Simulation summary

HfZrO4 [Pc], Y on Hf's site, polar orthorhombic phase, Hf and Zr in alternate (001) planes, charge 0, spin 1/2, about C1 symmetry, nucleus: Y with 7 O at 2.15 to 2.43 Å, part of the defect, 4.66 Å from the atom with the most spin; r²SCAN on HSE06 geometries (remark: a lower, rearranged state exists; the defect's images may have set the spin's place; the isotropic part lacks core polarization); isotropic ⁸⁹Y hyperfine coupling a -2.59 MHz; axial ⁸⁹Y hyperfine coupling b (A∥ = a + 2b) -1.59 MHz
cubic Y₂O₃ [Ia-3, No. 206], N(O)-N(O) associate, charge +3, spin 1/2, about C1 symmetry, nucleus: Y with 4 O at 2.15 to 2.19 Å and 2 N at 2.42 Å, 2.42 Å from the atom with the most spin; DFT-HSE06 (remark: the isotropic part lacks core polarization); isotropic ⁸⁹Y hyperfine coupling a 9.32 MHz; axial ⁸⁹Y hyperfine coupling b (A∥ = a + 2b) -4.63 MHz